Formula & Space group & Method & Result \\
\hline
LaNiAuSi2 & I-4m2 & r²SCAN & number of electrons in occupied 5d states per Au atom 9.5; EF-referenced center of mass of the occupied Au 5d partial DOS -5.87 eV; number of electrons in occupied 3p states per Si atom 3.0; EF-referenced center of mass of the occupied Si 3p partial DOS -3.58 eV \\
VOF & C2, No. 5 & r2SCAN+U & number of electrons in occupied 3d states per V atom 3.1; centre of gravity of the occupied V 3d states with respect to the top of the valence band -2.49 eV; number of electrons in occupied 2p states per O atom 5.0; centre of gravity of the occupied O 2p states with respect to the top of the valence band -4.27 eV; number of electrons in occupied 2p states per F atom 5.6; centre of gravity of the occupied F 2p states with respect to the top of the valence band -6.55 eV \\
FeSbO2Cl & P1 & r2SCAN+U+rVV10 & number of electrons in occupied 2p states per O atom 5.1; centre of gravity of the occupied O 2p states with respect to the top of the valence band -4.29 eV; number of electrons in occupied 3p states per Cl atom 5.6; centre of gravity of the occupied Cl 3p states with respect to the top of the valence band -3.29 eV \\
rubinite (Ca3Ti2Si3O12) & - & r2SCAN+U & number of electrons in occupied 3d states per Ti atom 2.1; centre of gravity of the occupied Ti 3d states with respect to the top of the valence band -3.33 eV; number of electrons in occupied 3p states per Si atom 0.9; centre of gravity of the occupied Si 3p states with respect to the top of the valence band -6.69 eV; number of electrons in occupied 2p states per O atom 5.2; centre of gravity of the occupied O 2p states with respect to the top of the valence band -5.02 eV \\
Zr3Mn2Al & P4/mmm, No. 123 & r²SCAN & number of electrons in occupied 4d states per Zr atom 3.3; EF-referenced center of mass of the occupied Zr 4d partial DOS -1.60 eV; number of electrons in occupied 3d states per Mn atom 5.6; EF-referenced center of mass of the occupied Mn 3d partial DOS -2.53 eV; number of electrons in occupied 3p states per Al atom 2.3; EF-referenced center of mass of the occupied Al 3p partial DOS -2.61 eV \\
CaIrAuGa2 & P4/nmm, No. 129 & r²SCAN & number of electrons in occupied 5d states per Ir atom 8.3; EF-referenced center of mass of the occupied Ir 5d partial DOS -2.56 eV; number of electrons in occupied 5d states per Au atom 9.6; EF-referenced center of mass of the occupied Au 5d partial DOS -5.10 eV; number of electrons in occupied 4s states per Ga atom 1.3; EF-referenced center of mass of the occupied Ga 4s partial DOS -6.86 eV \\
K2HgCl2F2 & Pbam, No. 55 & r²SCAN & number of electrons in occupied 3p states per K atom 6.0; centre of gravity of the occupied K 3p states with respect to the top of the valence band -11.19 eV; number of electrons in occupied 5d states per Hg atom 10; centre of gravity of the occupied Hg 5d states with respect to the top of the valence band -4.78 eV; number of electrons in occupied 3p states per Cl atom 5.6; centre of gravity of the occupied Cl 3p states with respect to the top of the valence band -1.68 eV \\
Fe3RuRh12 & P4/mmm, No. 123 & r²SCAN & number of electrons in occupied 3d states per Fe atom 6.4; EF-referenced center of mass of the occupied Fe 3d partial DOS -3.67 eV; number of electrons in occupied 4d states per Ru atom 7.1; EF-referenced center of mass of the occupied Ru 4d partial DOS -3.14 eV; number of electrons in occupied 4d states per Rh atom 8.2; EF-referenced center of mass of the occupied Rh 4d partial DOS -2.97 eV \\
Na6(SO4)2IF & Fm-3m, No. 225 & r²SCAN & number of electrons in occupied 2p states per F atom 5.8; centre of gravity of the occupied F 2p states with respect to the top of the valence band -2.63 eV \\
GaVO3 & P21/m, No. 11 & r2SCAN+U & number of electrons in occupied 4s states per Ga atom 0.5; centre of gravity of the occupied Ga 4s states with respect to the top of the valence band -6.89 eV; number of electrons in occupied 4p states per Ga atom 0.7; centre of gravity of the occupied Ga 4p states with respect to the top of the valence band -4.90 eV; number of electrons in occupied 3d states per V atom 3.1; centre of gravity of the occupied V 3d states with respect to the top of the valence band -2.22 eV \\
ordered RuGa0.5Al0.5 & P4/mmm, No. 123 & r²SCAN & number of electrons in occupied 4d states per Ru atom 7.5; EF-referenced center of mass of the occupied Ru 4d partial DOS -2.12 eV; number of electrons in occupied 4s states per Ga atom 0.9; EF-referenced center of mass of the occupied Ga 4s partial DOS -7.52 eV; number of electrons in occupied 4p states per Ga atom 2.1; EF-referenced center of mass of the occupied Ga 4p partial DOS -3.87 eV \\
MgScAlO4 & Imma & r²SCAN & number of electrons in occupied 3d states per Sc atom 1.2; centre of gravity of the occupied Sc 3d states with respect to the top of the valence band -2.64 eV; number of electrons in occupied 3p states per Al atom 0.7; centre of gravity of the occupied Al 3p states with respect to the top of the valence band -3.16 eV; number of electrons in occupied 2p states per O atom 5.2; centre of gravity of the occupied O 2p states with respect to the top of the valence band -1.99 eV \\
C16H20O2P2 & P21/c, No. 14 & r2SCAN+rVV10 & number of electrons in occupied 2p states per O atom 4.0; centre of gravity of the occupied O 2p states with respect to the top of the valence band -6.06 eV \\
Ba2AcNbO6 & R-3, No. 148 & r²SCAN & number of electrons in occupied 4d states per Nb atom 2.6; centre of gravity of the occupied Nb 4d states with respect to the top of the valence band -2.99 eV; number of electrons in occupied 2p states per O atom 5.0; centre of gravity of the occupied O 2p states with respect to the top of the valence band -1.49 eV \\
Ba2Ni2Sb2N & C2/m, No. 12 & r²SCAN & number of electrons in occupied 5p states per Sb atom 4.0; EF-referenced center of mass of the occupied Sb 5p partial DOS -2.84 eV; number of electrons in occupied 2p states per N atom 4.4; EF-referenced center of mass of the occupied N 2p partial DOS -4.10 eV \\
Y6Rh2Au & Immm & r²SCAN & number of electrons in occupied 4d states per Y atom 2.0; EF-referenced center of mass of the occupied Y 4d partial DOS -1.66 eV; number of electrons in occupied 4d states per Rh atom 8.5; EF-referenced center of mass of the occupied Rh 4d partial DOS -2.66 eV; number of electrons in occupied 5d states per Au atom 9.5; EF-referenced center of mass of the occupied Au 5d partial DOS -4.74 eV \\